Calculated properties

Compound & Symmetry & System & Theory & Remark & Result \\
\hline
gas-phase dissociation NiH(dmamp) → Ni(dmamp) + H & - & dmamp: 1-dimethylamino-2-methyl-2-propoxo & B2GP-PLYP-D3(BJ)//ωB97X-D3(BJ) & not checked against measurements; spin-contaminated; an electronic state is unsure & BDE at 0 K 3.38 eV \\
AlN & - & substitutional Ca on the Al site (Ca$_{Al}$), charge +1, spin 1, about Cs symmetry, nucleus: Ca with 5 N at 2.16 to 2.85 Å, part of the defect, 2.23 Å from the atom with the most spin & r2SCAN on HSE06 geometries & the isotropic part lacks core polarization & ⁴³Ca Fermi contact coupling -10.1 MHz; anisotropic ⁴³Ca hyperfine constant b (A∥ = a + 2b) 3.56 MHz \\
C & Fd-3m & As on C's site next to interstitial C, charge 0, spin 1/2, about Cs symmetry, nucleus: C with 3 C at 1.40 to 1.45 Å and 1 As at 1.81 Å, 1.4 Å from the atom with the most spin & DFT-HSE06 & its atoms moved far from the named sites & smallest-magnitude principal component of the carbon-13 HFC tensor -27.7 MHz; middle principal component of the carbon-13 HFC tensor (ordered by magnitude) -27.8 MHz; A(¹³C) principal value (largest in magnitude) -31.9 MHz; core-polarization contribution to the ¹³C isotropic hyperfine coupling constant 3.44 MHz \\
shorted metal-ferroelectric-metal structure of Pca2_1 ZrO$_2$(111) with Ru(0001) as top and bottom electrodes & - & 6 cation planes thick, hcp Ru strained to fit the film, abrupt single-domain model, polarization counted from cubic fluorite, with 1 O added for each outermost cation at its top interface, polarized away from the top interface & LDA on r2SCAN+rVV10 geometries & the same calculation in HSE06 missed its lab check & n-type SBH (polarization away from the interface) 2.07 eV; n-type Schottky barrier with polarisation pointing towards the interface 1.62 eV; Schottky barrier for holes Φ$_{Bp}$ (P away from the contact) 1.71 eV; hole barrier height for polarization directed toward the interface 2.16 eV \\
gaseous CHF2CHF2 & - & name: 1,1,2,2-tetrafluoroethane & binary-encounter-Bethe (BEB) theory on G0W0 levels//ωB97X-D3(BJ) & not checked against measurements & electron energy at the ionization cross section maximum 112 eV \\
germanium (100)-(2×1) surface with one SH group and one hydrogen atom per dimer and the groups lined up on one side of the row & - & gain peak (mostly the rock of CH3 bonded to N; the 3rd highest in wavenumber of 3 such) in the infrared difference spectrum (after less before, reacting groups only, field normal to the surface, 20 cm-1 line width) of the step S-H* + Hf(NMe2)4 → S-Hf(NMe2)3* + HNMe2, supercell cross-section 1.3 nm² & r2SCAN+rVV10 & not checked against measurements; the product may have lower forms & IR intensity increase ΔI per cell, as one line of the same peak height 3.3 km/mol \\
SiH$_3$SiHSiH$_3$ on NiSi(111) with mixed Ni/Si termination and a Me-amd precoverage of 1.9 per nm² & - & 1.54 nm² cell, Me-amd: N,N'-dimethylacetamidinate & RPBE//rev-vdW-DF2 & the same calculation in rev-vdW-DF2 missed its lab check on clean surfaces; the layer rearranges into a higher form than its reference, and a lower one may exist; the search may have missed a lower arrangement of the layer; the clean surface's cell may differ in width & ΔΔE_ads vs. clean surface (positive = weaker binding) 0.30 eV \\
Co & #225 & open [11-2] step on the (111) surface, no reconstruction, monolayer-high, from the (132) vicinal surface with 4.9 Å wide terraces & LDA on rescaled PBEsol geometries & such dipoles came out smaller than the few measured ones & step dipole moment per repeat unit (positive when it reduces the work function) 0.372 D \\
amorphous In-Zn oxide (In:Zn = 1:3) & - & Zn atom (with a share of the trapped electrons; neighbours O at 1.95 and 1.96 Å; nearest metal In at 2.72 Å; 1.53 Å from the defect) at an O vacancy with one H 3.5 Å away (charge -1; as H on metal; the missing O was bonded to 1 In and 3 Zn; the metals nearest to the vacant site are Zn at 1.5 Å, Zn at 2.0 Å, Zn at 2.1 Å, In at 2.1 Å and In at 3.5 Å) & HSE06 ΔSCF on r2SCAN geometries & not checked against measurements; a learned potential made the glass; it may ionize in a larger cell; metals trap two of the electrons, and in HSE06 such forms are almost never as stable as charge +1; without the cell's charged background, about 0.2 eV higher per unit of positive charge & Zn 2p XPS binding energy shift vs. the mean over Zn atoms in the defect-free film 0.23 eV \\
reaction TiCp2* + H* → Ti(Cp)* + CpH* on Si/Ti-terminated C54-TiSi2(131) (axes a < b < c) & - & - & harmonic transition-state theory on rev-vdW-DF2 & this method missed its lab check on barriers; only an estimate, as no saddle converged & log10 k$_b$ (s⁻¹ per site, unit coverages) at 300 °C 2.4 \\
4H-SiC & - & substitutional Ru on the Si site (Ru$_{Si}$), 4H, Si(h) site, q = +1, S = 1/2 & HSE06 (partly with r2SCAN force constants) + T-matrix & not checked against measurements; the defect's scattering is probably a little low; a charged defect's resonance can depend on the cell's size; leaves out scattering by the defect's spin or reorientation; rough, as its electronic state depends on the k-points; the force constants are rough & minimum resonant phonon-scattering frequency, sharp or broad, from the phase shifts δ(ω) 4.3 THz \\
stibnite (Sb$_2$S$_3$) & - & interstitial Ar atom (Ar$_{i}$) & r2SCAN+rVV10 & the guest may have taken a host atom's site & net atomic charge of Ar from Bader analysis, defect charge state +2 -0.04 e \\
gaseous HfEt(NMe2)3 & - & name: tris(dimethylamido)(ethyl)hafnium & binary-encounter-Bethe (BEB) theory on G0W0 levels//ωB97X-D3(BJ) & not checked against measurements & k$_{iz}$ (Maxwellian, T$_e$ = 2 eV) 1.6e-15 m³/s; k$_{iz}$ (Maxwellian, T$_e$ = 3 eV) 1e-14 m³/s; k$_{iz}$ (Maxwellian, T$_e$ = 5 eV) 5.9e-14 m³/s; k$_{iz}$ (Maxwellian, T$_e$ = 10 eV) 2.8e-13 m³/s \\
α-cristobalite SiO2(101) with 4.9 single silanols per nm², then modified (OH replaced by Cl: 1.2 per nm²) & - & recoil ejection of Si from the surface, individual trajectory of silicon recoiling perpendicularly outward from 2.77 Å below the slab's highest atom, initial kinetic energy 30.48 eV, 4 Si–O bonds to the surface, 0 K, 1.63 nm² cell & r2SCAN molecular dynamics & - & silicon height increase Δh at 35.39 fs 3.58 Å; silicon height increase Δh at 42.57 fs 4.01 Å; silicon height increase Δh at 53.07 fs 4.56 Å; silicon height increase Δh at 63.57 fs 5.04 Å; silicon height increase Δh at 75.57 fs 5.55 Å \\
MgO & - & Ti-B pair (Ti$_{Mg}$–B$_{Mg}$), charge +2, spin 1/2, about C1 symmetry, nucleus: O with 1 Ti at 1.97 Å and 4 Mg at 2.03 to 2.12 Å, 1.97 Å from the atom with the most spin & r2SCAN on HSE06 geometries & in a test radical the isotropic part was over 25% off the all-electron value & ¹⁷O hyperfine coupling (A$_{xx}$ + A$_{yy}$ + A$_{zz}$)/3 2.97 MHz; anisotropic ¹⁷O hyperfine coupling constant b (A∥ = a + 2b) -1.11 MHz \\
pristine α-Al$_2$O$_3$(1-102) & - & ordered monolayer of the sulfonic acid C12H26O3S (R-SO3H → RSO3* + H*, R = dodecyl, H* on a surface anion) & r2SCAN+rVV10 on rev-vdW-DF2 geometries & this kind of calculation missed its lab check & grafting density that minimizes the energy per molecule (candidates 2.74 and 4.11) 4.11 molecules/nm² \\
the reaction WOF4* → WF4* + O* on Si-terminated tetragonal WSi2(112) precovered with 18.5 W per nm² & - & 1.24 nm² cell & harmonic transition-state theory on r2SCAN+rVV10//rev-vdW-DF2 & the same calculation in rev-vdW-DF2 missed its lab check on clean surfaces' barriers; an adsorbed state may be short-lived; it may split as it lands; the barrier may be too high, as the path starts above the reactants' lowest state; the surface itself rearranges; the layer is metastable; may be too fast, as any rise to the separated fragments isn't counted; further bonds break past the saddle & log10 of the rate constant of the forward reaction in s⁻¹ at 200 °C 1.4; log10 of the rate constant of the forward reaction in s⁻¹ at 300 °C 3.4; log10 of the rate constant of the forward reaction in s⁻¹ at 400 °C 4.8 \\
hydroxylated (0001) slab of hexagonal La$_2$O$_3$ (OH coverage: 10.0 nm⁻²) & - & C atom (in C7H11HfN; bonded to H, 2 C and Hf; one of 5 alike) of the adsorbed product of the step O-H* + O-Hf(C5H5)(NMe2)2* → (O)2Hf(C5H5)(NMe2)* + HNMe2 (earlier: HfCp(NMe2)3 binds at O-H and loses NMe2 as HNMe2), surface coverage 0.83 nm⁻² & r2SCAN ΔSCF on r2SCAN+rVV10 geometries & not checked against measurements; one of several forms of this termination; the surface is metastable, as it has a lower form; the product may have lower forms; a little less sure, as it converged slowly & C 1s binding energy shift relative to C bonded to H, 2 C and Hf in gas-phase HfCp(NMe2)3 -1.15 eV; C 1s CLS, final-state (screening) term, relative to C bonded to H, 2 C and Hf in gaseous HfCp(NMe2)3 -0.75 eV \\
Ge–Si bond-breaking reaction in the etching of SiGe by aqueous OH⁻ with N(CH$_3$)$_4$⁺, modeled by the GeH(SiH$_3$)(OH)-SiH$_3$ cluster & - & direct reaction with 1 M pre-associated etchant without forming an adduct, 3 extra explicit solvent waters & r2SCAN-D4/SMD//B3LYP-D4 & this method missed its lab check & Gibbs free energy of association of the separated reactants into the reactant complex at 25 °C -1.2 kJ/mol; free energy ΔG at 25 °C of the first activated complex, in which Ge-O forms as Ge-Si breaks, taking the separated reactants as zero 89.3 kJ/mol; Gibbs free energy of the intermediate (bond cleaved, new group on the central atom) relative to the separated reactants at 25 °C 70.2 kJ/mol; TS2 free energy referenced to the free reactants (H-transfer step, T = 25 °C) 72.0 kJ/mol; G(product complex) − G(separated reactants) at 25 °C -4.8 kJ/mol \\
hydroxyl-covered β-Ga$_2$O$_3$(010) surface bearing 5.8 terminal and 5.8 bridging OH groups nm⁻² & - & reaction O-H* + ZrCp(NMe2)3 → O-Zr(C5H5)(NMe2)2* + HNMe2 (first ligand exchange), periodic surface cell, 1.37 nm² & HSE06-D3(BJ)//r2SCAN+rVV10 & r2SCAN+rVV10 missed its lab check on barriers; a barrierless path may exist; a lower path may exist & activation energy from the adsorbed state 0.27 eV; ΔE$_{TS}$ with reactants at infinite separation as reference -1.01 eV; reverse barrier height with respect to the products in their adsorbed state 0.65 eV \\
In-Ga-Zn oxide (amorphous, 1:4:1 metal atomic ratio) & - & Ga atom (bonded to 4 O and 1 H; to 4 O without the defect; 1.84 Å from the defect) at an O vacancy holding two H (charge 0; as two H on metals; the missing O was bonded to 1 In, 1 Ga and 2 Zn; nearest metals Zn at 1.9 Å, Zn at 2.0 Å, In at 2.2 Å, Ga at 2.3 Å and Ga at 3.6 Å) & DFT-r2SCAN & not checked against measurements; a learned potential made the glass; includes a lasting rearrangement of the glass; with the core hole its sign may differ & Ga 1s binding energy shift without final-state effects, relative to the Ga average in the defect-free film 0.15 eV; change in the atom's initial-state Ga 1s binding energy on introducing the defect 0.07 eV \\
In-Ga-Zn oxide (amorphous, 3:2:1 metal atomic ratio) & - & O atom (bonded to 3 In and 1 Ga; 3.44 Å from the defect) at interstitial H (charge +1; as a hydroxyl; nearest metals Zn at 2.4 Å, In at 2.6 Å, Zn at 2.8 Å, Ga at 3.2 Å and Ga at 3.4 Å) & HSE06 on r2SCAN geometries & such values missed their lab check; a learned potential made the glass & ¹⁷O quadrupolar coupling constant C_Q -2.46 MHz \\
P substituting for Al at the Σ5 (210)[001] symmetric tilt grain boundary in CsCl-type RuAl & - & one solute atom per 1.19 nm² & RPBE & not checked against measurements & Rice-Wang strengthening energy per solute atom (positive = strengthening, negative = embrittling), solute left at its as-cleaved site 0.31 eV \\
otherwise hydrogen-covered silicon (110) face & - & band of the Ge-Si stretch of SiH2 bonded to Cl and Ge (one mode per cell) at the reacting site after the step SiH2Cl2(g) → SiH2Cl* + Cl* (at two bonded surface atoms (bare Ge and bare Ge)), supercell cross-section 1.3 nm² & rev-vdW-DF2 & the product may have lower forms; less sure, as it couples to atoms that were held & vibrational frequency in the harmonic approximation 324 cm⁻¹ \\
hexagonal BN & - & vacancy-O pair (V$_{B}$–O$_{N}$), at the measured lattice, charge 0, spin 1, about C2v symmetry, nucleus: B with 3 N at 1.44 to 1.45 Å, 3.7 Å from the atom with the most spin, mean of 2 alike, the higher in isotropic coupling's size of 2 such & DD-PBE0 on HSE06 geometries & - & isotropic ¹¹B hyperfine coupling constant 4.59 MHz; ¹¹B anisotropic hyperfine constant b (A∥ = a + 2b) 0.74 MHz; ¹¹B quadrupolar coupling constant C$_Q$ 3.72 MHz; Voronoi atomic spin population ρ 0.007 electrons \\
one adsorbed Mn atom on a (111)-oriented Pt substrate compressed by 1.5% along both in-plane directions & - & - & transition-state theory on r2SCAN+rVV10 & not checked against measurements; only a scale, as the barrier is under 3 kT & adatom hop rate per path along the easy diffusion direction at 400 °C 1.9e+11 s⁻¹ \\
amorphous Ga-Zn oxide (Ga:Zn = 1:2) & - & O atom (neighbours Ga at 1.89 Å (which has 4 O), Ga at 1.92 Å (4 O), Zn at 2.04 Å (4 O), Zn at 2.06 Å (4 O)), defect-free, quenched sample 3, 1 eV broadening, energy scale calibrated to ZnO's measured peak & r2SCAN with half a core hole & such values missed their lab check; a learned potential made the glass & photon energy at which the O K-edge absorption cross section first reaches 0.25 Mb 533.14 eV; centre of gravity of the oxygen K-edge X-ray absorption spectrum over 528–548 eV 539.13 eV; oxygen K-shell absorption peak energy E$_p$ (only peak) 537.9 eV \\
In-Ga-Zn oxide (amorphous, 10:1:1 metal atomic ratio) & - & O atom (bonded to 4 In; 3.61 Å from the defect) at an O vacancy with one H 3.1 Å away (charge -1; as H on metal; the missing O was bonded to 4 In; the metals nearest to the vacant site are In at 1.7 Å, In at 1.9 Å, In at 2.2 Å, In at 3.1 Å and In at 3.7 Å) & HSE06 on r2SCAN geometries & such values missed their lab check; a learned potential made the glass; it may ionize in a larger cell; metals trap two of the electrons, and in HSE06 such forms are almost never as stable as charge +1 & ¹⁷O quadrupolar coupling constant C_Q -0.87 MHz \\
gaseous Mo(vtms)(CO)5⁺ & - & doublet, cation of: pentacarbonyl(vinyltrimethylsilane)molybdenum & ωB97X-D3(BJ) & - & Hirshfeld spin population per carbonyl ligand (minimum value) 0.00; highest integrated spin density on one carbonyl ligand (Hirshfeld partitioning) 0.10 \\
the second transition state in the aqueous cleavage of the In-N bond of InCl2(H2O)-NHIn(OH)2(H2O) (a cluster model of InN) by HCl & - & 3 further explicit waters, etchant at 1 mol/L, its parts already together, a path on which the metal first binds the new group; at this point: In-N breaks and 2 H transfers & ωB97M-V/SMD//B3LYP-D4 & - & WBI(In–N_leaving) 0.10; central In atomic charge (IAO) 1.19 e; IAO atomic charge on the departing N atom -1.02 e \\
AlI3 adsorbed on Al/Ir-terminated IrAl(110) precovered with 2.9 PF3 per nm² & - & 1.02 nm² cell & RPBE//rev-vdW-DF2 & the same calculation in rev-vdW-DF2 missed its lab check on clean surfaces; an adsorbed state may be short-lived; it may split as it lands & ΔΔE_ads vs. clean surface (positive = weaker binding) 1.23 eV \\
amorphous SiO$_2$ with one OH group per six Si atoms (Si$_{36}$O$_{75}$H$_6$ model) & - & reaction Si-O + CH3OH → Si-OCH3 + H-O of one molecule with one Si-O bond, at one 1.61 Å Si–O bond picked for a low product, with the attacked Si bonded to 4 O, and the leaving O to 2 Si at 141° to the bond, with the molecule next to it before reaction & r2SCAN+rVV10 & the glass is a bond-switching model & partial charge of the attacked silicon from Bader analysis 3.27 e; partial charge (Bader) on the leaving O -1.62 e; AIM charge on the oxygen atom from the reactant molecule -1.30 e; transferred-H Bader charge 0.68 e \\